Computed values

thallium mercury rhodium fluoride TlHgRhF6 (P312) by DFT-r2SCAN → nearest-neighbour bond length d(Rh–F) 1.98 Å, nearest-neighbour bond length d(Hg–F) 2.33 Å, nearest-neighbour bond length d(Tl–F) 2.75 Å
rubidium bismuth uranium telluride Rb2BiUTe4 (P2/m) by r²SCAN+rVV10 → nearest-neighbour bond length d(Bi–Te) 3.17 Å, nearest-neighbour bond length d(U–Te) 3.19 Å, nearest-neighbour bond length d(Rb–Te) 3.63 Å
GaTeSe2 (P1) by r²SCAN+rVV10 → nearest-neighbour bond length d(Ga–Se) 2.32 Å, nearest-neighbour bond length d(Te–Se) 2.57 Å
Sr-La-Au compound Sr2LaAu (Amm2) by DFT-r2SCAN → nearest-neighbour bond length d(La–Au) 3.07 Å, nearest-neighbour bond length d(Sr–Au) 3.26 Å
strontium magnesium arsenide Sr3Mg2As4 (C2/m) by r²SCAN+rVV10 → distance between nearest arsenic atoms 2.50 Å, nearest-neighbour bond length d(Mg–As) 2.64 Å, nearest-neighbour bond length d(Sr–As) 3.15 Å
titanium vanadium tin nitride Ti3VSn2N2 (P3m1) by DFT-r2SCAN → nearest-neighbour bond length d(V–N) 2.05 Å, nearest-neighbour bond length d(Ti–N) 2.09 Å, nearest-neighbour bond length d(V–Sn) 2.87 Å, nearest-neighbour bond length d(Ti–Sn) 2.94 Å
Tm-Pt-Sn compound TmPtSn (P-62m) by DFT-r2SCAN → nearest-neighbour bond length d(Pt–Sn) 2.77 Å, nearest-neighbour bond length d(Tm–Pt) 3.00 Å
Hf-Nb-Mo compound HfNbMo2 (Fm-3m) by DFT-r2SCAN → nearest-neighbour bond length d(Hf–Mo) 2.82 Å, nearest-neighbour bond length d(Nb–Mo) 2.82 Å
Mg-Cu compound MgCu (R-3m) by DFT-r2SCAN → distance between nearest copper atoms 2.54 Å, nearest-neighbour bond length d(Mg–Cu) 2.56 Å
sodium scandium indium bromide NaScIn2Br6 (R3) by r²SCAN+rVV10 → nearest-neighbour bond length d(Sc–Br) 2.63 Å, nearest-neighbour bond length d(Na–Br) 2.85 Å, nearest-neighbour bond length d(In–Br) 3.27 Å
sodium ytterbium manganese oxide NaYbMnO3 (Cmcm) by r²SCAN+U → nearest-neighbour bond length d(Mn–O) 1.92 Å, nearest-neighbour bond length d(Yb–O) 2.20 Å, nearest-neighbour bond length d(Na–O) 2.46 Å
cesium potassium fluoride Cs2KF4 (I4/mmm) by DFT-r2SCAN → nearest-neighbour bond length d(K–F) 2.42 Å, nearest-neighbour bond length d(Cs–F) 2.81 Å
yttrium indium titanium sulfide Y3In3TiS8 (R-3m) by r²SCAN+rVV10 → nearest-neighbour bond length d(Ti–S) 2.49 Å, nearest-neighbour bond length d(Y–S) 2.70 Å, nearest-neighbour bond length d(In–S) 3.08 Å
cerium terbium silver sulfide CeTbAgS4 (Imma) by r²SCAN+rVV10 → nearest-neighbour bond length d(Ag–S) 2.57 Å, nearest-neighbour bond length d(Ce–S) 2.71 Å, nearest-neighbour bond length d(Tb–S) 2.74 Å
cesium sodium tungsten sulfide CsNaWS4 (P21/m) by r²SCAN+rVV10 → nearest-neighbour bond length d(W–S) 2.18 Å, nearest-neighbour bond length d(Na–S) 2.83 Å, nearest-neighbour bond length d(Cs–S) 3.40 Å
nickel aluminum germanide Ni6AlGe (P4/mmm) by DFT-r2SCAN → nearest-neighbour bond length d(Ni–Ge) 2.46 Å, distance between nearest nickel atoms 2.46 Å, nearest-neighbour bond length d(Ni–Al) 2.47 Å
vanadium platinum arsenide V6PtAs (Pm-3) by DFT-r2SCAN → distance between nearest vanadium atoms 2.37 Å, nearest-neighbour bond length d(V–As) 2.66 Å, nearest-neighbour bond length d(V–Pt) 2.67 Å
K2Mn2CrO6 (C2) by r²SCAN+U → nearest-neighbour bond length d(Mn–O) 1.88 Å, nearest-neighbour bond length d(Cr–O) 1.98 Å, nearest-neighbour bond length d(K–O) 2.60 Å
Al2AmCl8 (P2/c) by r²SCAN+rVV10 → nearest-neighbour bond length d(Al–Cl) 2.15 Å, nearest-neighbour bond length d(Am–Cl) 2.97 Å
Zr-Mo-Co compound Zr9Mo4Co (P63/mmc) by DFT-r2SCAN → nearest-neighbour bond length d(Zr–Co) 2.57 Å, distance between nearest molybdenum atoms 2.68 Å, nearest-neighbour bond length d(Zr–Mo) 2.94 Å
TiNiRhCu (Pmmm) by DFT-r2SCAN → nearest-neighbour bond length d(Ni–Cu) 2.54 Å, nearest-neighbour bond length d(Ti–Rh) 2.54 Å
potassium cerium scandium selenide K3CeSc3Se8 (R-3m) by r²SCAN+rVV10 → nearest-neighbour bond length d(Sc–Se) 2.72 Å, nearest-neighbour bond length d(Ce–Se) 2.84 Å, nearest-neighbour bond length d(K–Se) 3.26 Å
C22H30N12O8Zn (P-1) by r²SCAN+rVV10 → nearest-neighbour bond length d(O–H) 0.98 Å, nearest-neighbour bond length d(C–H) 1.08 Å, nearest-neighbour bond length d(C–O) 1.22 Å, distance between nearest nitrogen atoms 1.31 Å, nearest-neighbour bond length d(C–N) 1.33 Å, nearest-neighbour bond length d(Zn–N) 2.11 Å
K3ScNp2Te6 (C2/m) by r²SCAN+rVV10 → nearest-neighbour bond length d(Sc–Te) 2.99 Å, nearest-neighbour bond length d(Np–Te) 3.15 Å, nearest-neighbour bond length d(K–Te) 3.45 Å